DFT results

Compound, Symmetry, System, Functional, Remark, Density of electronic states g(E) within roughly 0.2 eV on either side of the Fermi level [states/eV per atom]
Hf2S, "P63/mmc, hexagonal", ε_biax = -1.6% in the (0001) plane, SCAN, -, 0.426
MoAs, "P63/mmc, hexagonal", -, DFT-PBE, -, 0.477
ZrBr3, "P63/mcm, hexagonal", ε_biax = +1.6% in the (11-20) plane, r2SCAN+D3(BJ), doubtful, 0.312
WReSe3Te, "P3m1, trigonal", at a pressure of 6 GPa, r2SCAN+rVV10, -, 0.513